{"formula": "intermetallic Ta3NbW2Ag2", "sg": "Pmm2, #25", "case": "fixed Ta3NbW2Ru2 cell", "xc": "vdW-DF-cx", "density of states within about 0.2 eV of the Fermi level [states/eV per atom]": 0.825}
{"formula": "Ta6O", "sg": "C2/m", "case": "-2.4% biaxial strain in the (001) plane", "xc": "HSE12s+SOC", "density of states within about 0.2 eV of the Fermi level [states/eV per atom]": 0.394, "energy relative to the unstrained cell [meV/atom]": 23.54, "mean in-plane stress, positive in tension [GPa]": -10.04}
{"formula": "intermetallic TaNbTi", "sg": "Imma, #74", "case": "fixed TaNbMn cell", "xc": "DFT (PBEsol)", "density of states within about 0.2 eV of the Fermi level [states/eV per atom]": 1.224}
{"formula": "LaNiAl", "sg": "C2/m", "xc": "DFT (PBEsol)", "density of states within about 0.2 eV of the Fermi level [states/eV per atom]": 0.497, "shear modulus (Hill average) [GPa]": 35.82, "Young's modulus (Hill average) [GPa]": 92.37, "resistivity times mean free path, ρλ (mean over directions) [10⁻¹⁶ Ω m²]": 23.01, "Poisson's ratio (Hill average)": 0.289, "longitudinal speed of sound in a polycrystal [km/s]": 4.427}